First-principles data

With DFT (PBE), we obtain for cubic perovskite BaTiO3 a lowest zone-center optical phonon frequency (negative if imaginary) of -249.4 cm⁻¹. Calculations on a sheet of WS2 (εyy = +3.2%, other strain components zero, y in-plane and ⊥ shortest lattice vector) with GFN1-xTB (tight binding) yield a lowest zone-center optical phonon frequency (negative if imaginary) of 297.4 cm⁻¹.